Formula & Method & Remark & Schottky barrier height for holes [eV] \\
\hline
film of RuTa on SiO$_{2}$ & r²SCAN with HSE06 band edges & a learned potential made the glass; doubtful & 5.10 \\
film of GaW on HfSiO$_{4}$ & r²SCAN with HSE06 band edges & a learned potential made the glass; doubtful & 4.53 \\
film of Pt$_{3}$Ru on SiO$_{2}$ & r²SCAN with HSE06 band edges & a learned potential made the glass; doubtful & 4.21 \\
film of Re$_{3}$Y on HfO$_{2}$ & r²SCAN with HSE06 band edges & a learned potential made the glass; doubtful & 4.37 \\